Simulation summary

crystal & system & theory & remark & isotropic component of the phosphorus-31 hyperfine tensor [MHz] & anisotropic part of the ³¹P hyperfine tensor, (A∥ − a$_{iso}$)/2 [MHz] \\
\hline
GaP & Zn$_\text{Ga}$-H$_\text{i}$ associate, charge -1, spin 1/2, about Cs symmetry, nucleus: P with 4 Ga at 2.36 to 2.38 Å, 2.38 Å from the atom with the most spin, mean of 2 alike & HSE06 hybrid DFT & this charge is never the stable one; the isotropic part lacks core polarization & 68.1 & 9.27 \\